Sn (Cmce) was studied in r2SCAN meta-GGA, where its N(E) within ~0.2 eV of E_F equals 0.533 states/eV per atom.
Within DFT (PBEsol), a (0001) film of metallic silver (Ag) (thickness ≈ 12 Å, Au substituted for the outermost Ag) is found to have a N(E) within ~0.2 eV of E_F of 0.296 states/eV per atom.
A (100) film of ordered Hf₀.₅Zr₀.₅Si (thickness ≈ 11 Å, indices referred to the ordered cell, Ti substituted for the outermost Zr) was studied in DFT (PBE), where its N(E) within ~0.2 eV of E_F equals 0.584 states/eV per atom.
The (112̄0) surface of HfTaN₂ (P6̄m2) (9.0 Å thick) was studied in DFT (PBEsol), where its N(E) within ~0.2 eV of E_F equals 0.475 states/eV per atom.
A (010) film of MgAl5 (about 7 Å thick ({110} on the underlying cubic axes), with Si for the outermost Al) was studied in r2SCAN+SOC, where its N(E) within ~0.2 eV of E_F equals 0.331 states/eV per atom.
A (111) film of Ag₃In (thickness ≈ 10 Å, Cd substituted for the outermost Ag) was studied in DFT (PBEsol), where its N(E) within ~0.2 eV of E_F equals 0.268 states/eV per atom.
Within DFT-LDA, the (11-20) surface of Mo3CrN4 (P-6m2) (5.6 Å film) (remark: doubtful) is found to have a N(E) within ~0.2 eV of E_F of 0.606 states/eV per atom.
The (100) surface of TaVN2 (Imm2) (4.3 Å film) was studied in r2SCAN meta-GGA, where its N(E) within ~0.2 eV of E_F equals 0.953 states/eV per atom.
Within DFT (PBE), a sheet of ZrMoSe₄ (Cm) (2 layers thick) is found to have a N(E) within ~0.2 eV of E_F of 0.550 states/eV per atom.
Within r2SCAN meta-GGA, the (110) surface of NbAs2 (I4/mmm) (9.6 Å film) is found to have a N(E) within ~0.2 eV of E_F of 0.357 states/eV per atom.
ZrVC₂ (R3̄m) was studied in DFT-LDA, where its N(E) within ~0.2 eV of E_F equals 0.451 states/eV per atom and its ⟨v_F⟩ equals 3.944 10⁵ m/s.
The (110) surface of TiGeSi (F222) (6.3 Å film) was studied in DFT-LDA, where its N(E) within ~0.2 eV of E_F equals 0.483 states/eV per atom.